Calculated properties

| compound | symmetry | system | method | remark | result |
|---|---|---|---|---|---|
| V2CAs | #194 | r2SCAN structure | r²SCAN with spin–orbit coupling + Boltzmann transport with a constant relaxation time | the same calculation in r2SCAN missed its lab check on Hall coefficients for a constant mean free path | ordinary weak-field Hall coefficient at 295 K (negative if electron-like) (field along a) -1.96 ×10⁻¹⁰ m³/C; ordinary weak-field Hall coefficient at 295 K (negative if electron-like) (field along c) -2.07 ×10⁻¹⁰ m³/C; ordinary weak-field Hall coefficient at 295 K (negative if electron-like) (averaged over directions) -2.00 ×10⁻¹⁰ m³/C |
| clean Ir(111) | - | Cl atom (in Cl3Sn; bonded to Sn, and to Ir of the surface; one of 3 alike) of reacted SnCl4 (split into Cl3Sn (on Ir) and Cl (on Ir)), coverage 0.98 per nm² | RPBE ΔSCF on r²SCAN+rVV10 geometries | its lab check passed, but had no case like this; other products may be lower | core-level Cl 2p3/2 binding energy (from the Fermi level, calibrated to one measured line) 197.78 eV |
| a-SiO2 slab with a trimethylsilyloxy surface density of 2.1/nm² and a surface OH density of 2.1/nm² | - | etch step (*O)3Si(OH) + HF(g) → (*O)2SiF(OH) + *OH (HF breaking the Si-O back bond), at the Si that starts bonded to O at 1.60, O at 1.61, O at 1.62 and O at 1.65 Å, whose 1.60 Å bond breaks, 1.45 nm² cell | r²SCAN+rVV10 | one patch of a glass that a learned potential made; one site of one small amorphous model; charges from the smooth valence density | total Bader charge of the atoms that came from the gas (at the transition state) -0.12 e; total Bader charge of the atoms that came from the gas (with the products adsorbed) -0.19 e |
| bare RuAl(110) | - | Ti atom (in Cl3Ti; bonded to 3 Cl, and to Ru and 2 Al of the surface) of reacted TiCl4 (split into Cl3Ti (on Al and Ru) and Cl (on Al and Ru)), coverage 1.00 per nm² | r²SCAN+rVV10 | other products may be lower | shortest bond length Ti-Cl 2.35 Å; longest bond length Ti-Cl 2.38 Å; bond length Ti-Ru (to the surface) 2.14 Å; shortest bond length Ti-Al (to the surface) 3.09 Å; longest bond length Ti-Al (to the surface) 3.14 Å; height above the adsorbate-free surface's top heavy atom 2.0 Å |
| an extra Li atom in amorphous Nb2O5 | - | charge +1, Fermi level at mid-gap, mean over cells' lowest sites | HSE06 on r²SCAN geometries | not checked against measurements; a learned potential made the glass | solution energy (against a free Li atom) -5.39 eV |
| hydroxylated wurtzite ZnO(0001) (5.6 bridging OH/nm²) | - | O atom (bonded to Mo) of intact adsorbed MoO2Cl2, coverage 0.92 per nm² | HSE06 ΔSCF on r²SCAN+rVV10 geometries | not checked against measurements; the slab has an unscreened polarization field; partly dissociated, with a bond stretched by over 18%; a bond of the surface opens; less sure, as electrons probably drifted into a level that the hole pulls down | core-level O 1s binding-energy shift (relative to O bonded to Mo in gaseous MoO2Cl2) -4.11 eV |
| Zn(C2H5)(dmap) adsorbed on Ni(111) | - | dmap: 1-dimethylamino-2-propoxide | r²SCAN+rVV10//rev-vdW-DF2 | the same calculation in rev-vdW-DF2 missed its lab check on binding energies | harmonic free energy of adsorption at 10 Pa (200 °C) -1.34 eV; harmonic free energy of adsorption at 10 Pa (300 °C) -1.04 eV; harmonic free energy of adsorption at 10 Pa (400 °C) -0.74 eV |
| non-defect Hf-O bond near the interface of a-InGaZn4O7 covered by a-HfO2 | - | 0.9 Å into the amorphous HfO2 from interface 1, total charge 0, reaction: Hf-O + H2 → Hf-H + H-O | DFT (r2SCAN) | one path at one site in one model; the reactants have a lower arrangement; only H's modes are counted; not checked against measurements | zero-point correction to the forward barrier (with hydrogen) -0.057 eV; zero-point correction to the forward barrier (with deuterium) -0.040 eV; zero-point correction to the reverse barrier (with hydrogen) -0.096 eV; zero-point correction to the reverse barrier (with deuterium) -0.068 eV; zero-point correction to the reaction energy (with hydrogen) 0.039 eV; zero-point correction to the reaction energy (with deuterium) 0.028 eV |
| splitting of chemisorbed SiH3F into adsorbed SiH3 and a fluorine adatom on Si-terminated MoSi2(112) with the tetragonal structure | - | - | harmonic transition-state theory on optB88-vdW//rev-vdW-DF2 | the same calculation in rev-vdW-DF2 missed its lab check on barriers | log10 of the forward rate constant in s⁻¹ (200 °C) 4.2; log10 of the forward rate constant in s⁻¹ (300 °C) 5.5; log10 of the forward rate constant in s⁻¹ (400 °C) 6.4; log10 of the backward rate constant in s⁻¹ (300 °C, per site at unit coverages) -3.9; log10 of the reaction probability per collision from the gas (300 °C) -6.7 |
| AlMe3 adsorbed on β-Si3N4(0001) with 6.0 Cl and 6.0 NH per nm² | - | coverage 0.67 per nm², reacted: split into AlC2H6Cl (with Cl from the surface, unbound) and CH3 (on Si), 1 Al-C bond opened | ωB97M-V//r²SCAN+rVV10 | not checked against measurements; counts from the monomer, though the vapour can be largely dimers; other products may be lower | reactive adsorption energy from the gas (negative if exothermic) -1.32 eV |
| O2_ads → 2 O_ads on Rh(111) (CH2CHCH2 precoverage = 2.0 nm⁻²) | - | 1.01 nm² cell | rev-vdW-DF2 | not checked against measurements | reaction energy (each species adsorbed separately) -2.67 eV |
| reduced-density amorphous InGaZnO4 (ρ = 5.53 g cm⁻³) | - | Ga atom (bonded to 4 O; to 5 O without the defect; 3.14 Å from the defect) at an O vacancy holding one H (charge -1; as H on metal; the missing O was bonded to 1 In and 2 Zn; nearest metals Zn at 1.2 Å, In at 1.9 Å, Zn at 2.1 Å, Ga at 3.1 Å and Zn at 3.7 Å) | DFT (r2SCAN) | not checked against measurements; a learned potential made the glass; metals trap two of the electrons, and in HSE06 such forms are almost never as stable as charge +1; includes a lasting rearrangement of the glass; without the cell's charged background, about 0.2 eV higher per unit of positive charge; with the core hole its sign may differ | initial-state Ga 1s binding-energy shift (relative to its element's mean in the defect-free film) 0.37 eV; initial-state Ga 1s binding-energy shift (relative to the same atom without the defect) -0.07 eV |
| gaseous OsO3F | - | name: fluorotrioxoosmium | binary-encounter-Bethe (BEB) theory on Hartree-Fock orbitals with an ωB97M-V threshold | not checked against measurements; its ionization threshold is unsure; Hartree-Fock's electronic state may differ from DFT's | total electron-impact ionization cross section at 12 eV 0.0551 Å²; total electron-impact ionization cross section at 15 eV 0.247 Å²; total electron-impact ionization cross section at 20 eV 1.18 Å²; total electron-impact ionization cross section at 30 eV 3.75 Å²; total electron-impact ionization cross section at 50 eV 6.50 Å²; total electron-impact ionization cross section at 70 eV 7.62 Å² |
| the gas-phase reaction Y(OMe)3 + NH3 → Y(NH2)(OMe)2 + MeOH | - | - | CCSD(T)//ωB97M-V | not checked against measurements; the saddle lies below the separated products; the reactants first form a complex; the barrier from the reactants' complex may be much higher | activation enthalpy at 298 K (one step, from separated reactants) -30.1 kJ/mol |
| clean Co(0001) | - | ordered monolayer of the thiol C4H10S (R-SH → RS* + ½ H2, R = butyl), 3.81 molecules per nm², 1 per cell | optB88-vdW on rev-vdW-DF2 geometries | not checked against measurements; noisy by about 0.05 eV | work function of the uncoated surface 5.23 eV |
| gaseous ReO3 | - | name: rhenium trioxide | ωB97M-V//ωB97X-D3(BJ) | unsure, as CCSD(T) disagrees | vertical ionization energy 11.32 eV |
| CdS | #186 | Sb replacing S at the I_2 fault, (0001) plane,, charge -1 | HSE06 on r²SCAN geometries | not checked against measurements | segregation energy (on the site nearest the fault plane, negative if bound, from the side of the polar fault on which the guest's energy is lower) 0.004 eV; segregation energy (on the lowest site near the fault, negative if bound, from the side of the polar fault on which the guest's energy is lower) -0.015 eV |
| Ti5Si3 | #193 | vacancy-mediated migration of aluminum, on Ti's site, paired with a vacancy of Ti, rich limits set by the pure elements or spontaneous vacancies, ignoring other compounds | DFT (r2SCAN) | this method missed its lab check; diffusion in real samples may be far faster | activation energy of diffusion with equilibrium vacancies (Ti-rich) 5.34 eV; activation energy of diffusion with equilibrium vacancies (Si-rich) 4.03 eV |
| gaseous HfF4(OMe2) | - | name: (dimethyl ether)tetrafluorohafnium | ωB97M-V//ωB97X-D3(BJ) | - | O 2p share of the orbital emptied by vertical ionization 63 %; H 1s share of the orbital emptied by vertical ionization 21 %; C 2p share of the orbital emptied by vertical ionization 10 %; root-mean-square radius of the orbital emptied by vertical ionization 1.5 Å |
| otherwise clean Si0.25Ge0.75 (001) surface with its 2×1 reconstruction | - | reaction Cl* + H* → HCl(g) (recombinative desorption) at neighbouring atoms of two dimers in one row (Si-Cl and Si-H), 2.51 nm² cell | r²SCAN+rVV10 | not checked against measurements; one random arrangement of the alloy | reaction energy (to the separated products) 2.70 eV; reaction energy (to the adsorbed products, before desorption) 2.36 eV; desorption energy of the gaseous product 0.34 eV |
| D022 TaNi3 | - | - | DFT-PBEsol | not checked against measurements | ballistic conductance per area (across the (001) plane) 0.505 ×10¹⁵ S/m²; ballistic conductance per area (across the (100) plane) 0.567 ×10¹⁵ S/m²; ballistic conductance per area (across the (110) plane) 0.617 ×10¹⁵ S/m²; ballistic conductance per area (across the (101) plane) 0.555 ×10¹⁵ S/m²; ballistic conductance per area (across the (111) plane) 0.603 ×10¹⁵ S/m²; ballistic conductance per area (mean over all planes) 0.566 ×10¹⁵ S/m² |
| cyclo[CH(SiH3)CHCHCHCH]* dissociation to cyclo[CH(SiH2)CHCHCHCH]* + H* over the Sc/Si-terminated (010) surface of ScSi (indexed with c < a < b) | - | - | harmonic transition-state theory on optB88-vdW//rev-vdW-DF2 | the same calculation in rev-vdW-DF2 missed its lab check on barriers; the program warned about an electronic state | log10 of the forward rate constant in s⁻¹ (200 °C) 10.8; log10 of the forward rate constant in s⁻¹ (300 °C) 11.3; log10 of the forward rate constant in s⁻¹ (400 °C) 11.7; log10 of the backward rate constant in s⁻¹ (300 °C, per site at unit coverages) 9.2; log10 of the reaction probability per collision from the gas (300 °C) 0.0 |
| the aqueous half-reaction [Mn(OH)2(H2O)4]⁺ + H⁺ + e⁻ ⇌ [Mn(OH)(H2O)5]⁺ | - | - | ωB97M-V/SMD//B3LYP-D4 with 12 explicit outer waters | the method's mean absolute error on like measurements is 0.19 V | standard reduction potential vs SHE 1.19 V |
| gas-phase dissociative ionization e⁻ + 4-FC6H4NH2 → C6H6N⁺ (SMILES Nc1cc[c]cc1) + F + 2 e⁻ | - | parent molecule: 4-fluoroaniline | B2GP-PLYP-D3(BJ)//ωB97X-D3(BJ) | this method's mean absolute error is over its lab check's limit | thermochemical threshold energy at 0 K 13.05 eV |